formula, symmetry, theory, result, expt.
ZnCoSiO4, "Imma, No. 74", PET-OMat-S (machine-learned potential), arithmetic mean of the Voigt and Reuss shear moduli 69.44 GPa; VRH Young's modulus 182.9 GPa, -
GdAuSn, F-43m, MACE-MPA-0 (machine-learned potential), arithmetic mean of the Voigt and Reuss shear moduli 36.35 GPa; VRH Young's modulus 95.69 GPa; c11 130.3 GPa; c12 65.12 GPa; c44 39.10 GPa; Poisson's ratio from the Hill-averaged bulk and shear moduli 0.316, -
Cu2Ni2Co, "R-3m, No. 166", PET-OMat-S (machine-learned potential), arithmetic mean of the Voigt and Reuss shear moduli 74.21 GPa; VRH Young's modulus 194.8 GPa; c11 304.9 GPa; c12 121.9 GPa; c13 98.01 GPa; c33 315.0 GPa, -
Ti3VWC5, R3m, GFN1-xTB (tight binding), arithmetic mean of the Voigt and Reuss shear moduli 143.7 GPa; VRH Young's modulus 366.9 GPa; c11 482.3 GPa; c12 198.4 GPa; c13 178.5 GPa; c33 399.5 GPa, -
SnSi5, "Imm2, No. 44", PET-OMAD-S (machine-learned potential), arithmetic mean of the Voigt and Reuss shear moduli 39.67 GPa; VRH Young's modulus 101.3 GPa; Poisson's ratio from the Hill-averaged bulk and shear moduli 0.278; empirically estimated Vickers hardness 5.990 GPa; longitudinal wave velocity of the polycrystalline aggregate 6.290 km/s; transverse elastic wave velocity in the polycrystal 3.490 km/s, -
spinel CaY2S4, -, PET-OMAD-S+D3(BJ) (machine-learned potential), arithmetic mean of the Voigt and Reuss shear moduli 11.29 GPa; VRH Young's modulus 31.87 GPa; c11 90.91 GPa; c12 30.85 GPa; c13 58.87 GPa; c33 61.70 GPa, -
Hf3Mo3C2N4, P3m1, PET-MAD-S 1.6 (machine-learned potential), arithmetic mean of the Voigt and Reuss shear moduli 160.9 GPa; VRH Young's modulus 401.1 GPa; c11 421.6 GPa; c12 122.7 GPa; c13 193.1 GPa; c33 561.3 GPa, -
TaLi2PO6, "P4/m, No. 83", PET-OMat-S (machine-learned potential), arithmetic mean of the Voigt and Reuss shear moduli 129.9 GPa; VRH Young's modulus 314.4 GPa; c11 327.4 GPa; c12 130.8 GPa; c13 72.43 GPa; c33 422.7 GPa, -
zinc-blende CuCl, "F-43m, No. 216", revTPSS, arithmetic mean of the Voigt and Reuss shear moduli 5.31 GPa; VRH Young's modulus 15.43 GPa; c11 60.39 GPa; c12 53.83 GPa; c44 7.32 GPa, "shear modulus = 8.9 GPa, Young's modulus = 24.8 GPa, C11 = 45.4 GPa (cubic, single crystal, 298 K), C12 = 36.3 GPa (cubic, single crystal, 298 K), C44 = 15.35 GPa (sphalerite)"
rock-salt ZnO, -, r²SCAN, arithmetic mean of the Voigt and Reuss shear moduli 70.67 GPa; VRH Young's modulus 188.4 GPa; c12 154.8 GPa; c44 90.12 GPa; transverse elastic wave velocity in the polycrystal 3.200 km/s, "ZnO (P63mc): Young's modulus = 124 GPa (298 K), transverse speed of sound = 2.84 km/s (293 K); ZnO (zincite, P63mc): shear modulus = 44.2 GPa (polycrystal, 298 K, 99% dense, ultrasonic interferometry)"
AlY3O6, "Cm, No. 8", MACE-MPA-0 (machine-learned potential), arithmetic mean of the Voigt and Reuss shear moduli 45.15 GPa; VRH Young's modulus 119.7 GPa; Poisson's ratio from the Hill-averaged bulk and shear moduli 0.326; longitudinal wave velocity of the polycrystalline aggregate 6.293 km/s; transverse elastic wave velocity in the polycrystal 3.198 km/s; Debye temperature Θ_D from the average sound velocity 436.0 K, -
CoVLi2S4, "C2/m, No. 12", SevenNet-0 (machine-learned potential), arithmetic mean of the Voigt and Reuss shear moduli 22.51 GPa; VRH Young's modulus 59.34 GPa, -